interstitial O near the a-HfO2/a-InGaZn4O7 interface, distance to interface 2 = 1.0 Å, in a-InGaZn4O7, CN(O) = 2 at q = +2, CN(Hf) = 2 and CN(Zn) = 1 at q = -2 by DFT-HSE06 (remark: one site in one model; a metastable level; the glass itself may hold the carrier; the defect moves or rebonds away from this site; this method missed its lab check; includes rebonding) => vertical transition level relative to the a-InGaZn4O7 valence band maximum, q = +1 → 0 3.06 eV, E(q = 0, geometry of q = +1) − E(q = 0, relaxed geometry) 2.42 eV, configuration-coordinate difference ΔQ between the +1 and 0 charge states 18.6 amu^½ Å